According to r²SCAN ΔSCF on r²SCAN+rVV10 geometries, a surface Hf atom (bonded to 6 O, and to N of the adsorbate; 0.9 Å below the adsorbate-free surface's top heavy atom; one of 3 alike) beside the adsorbed product of the step Ta(NMe2)5 → Ta(NMe2)4* + NMe2* on clean m-HfO2(-111) (coverage = 0.76/nm2) (remark: its lab check passed, but had no case like this; the product may have lower forms; less sure for a transition metal in a compound) has a core-level Hf 4f7/2 binding-energy shift (relative to the substrate's own line) of -0.02 eV, an initial-state part of the Hf 4f7/2 shift (relative to the substrate's own line) of 0.02 eV and a final-state (screening) part of the Hf 4f7/2 shift (relative to the substrate's own line) of -0.04 eV.